First-principles data

anti-CdI2-type Ti2O (#164), silver-on-titanium substitution (Ag_{Ti}), 1 out of 18 by TM (remark: doubtful: it includes the strain energy of another functional's geometry) => substitutional energy 2.67 eV
Mg7In (#225), gallium-on-indium substitution (Ga_{In}), 1 out of 8 by DFT-r2SCAN => cell parameter a 8.953 angstrom, average distance from the impurity site to the 12 nearest atoms 3.119 angstrom, change in average atomic volume -0.581 %
Sr2MnAsO6 (#87), neutral manganese vacancy defect (Vac_{Mn}), 40-atom supercell, elemental reference states by DFT-PBEsol (remark: doubtful) => defect formation energy 2.88 eV
LaAuGa5 (#123), neutral gold vacancy defect (Vac_{Au}), cell size N_atoms = 28 by DFT-PBEsol => electronic density of states near the Fermi level (within about 0.4 eV) 0.435 states/eV per atom
(110) Co2Pt surface (#139), 3.7 Å thick layer by DFT-PBEsol => surface formation energy 2.60 J m⁻²
Mn3Fe5 (#166) by DFT-PBEsol (remark: not the ground state; doubtful) => cell parameter a 2.421 angstrom, length of lattice vector c 47.51 angstrom, ρ_calc 9.170 g/cc, mean distance to the closest neighbouring atom 2.414 angstrom, shortest interatomic contact 2.408 angstrom
(100) α-cristobalite GeO2 surface (#92), 12.5 Å thick layer by DFT-r2SCAN => electron affinity (EA) 4.57 eV
(100) IrRhCo2 surface (#119), 5.4 Å thick layer by HSEsol => calculated E_gap 0.00 eV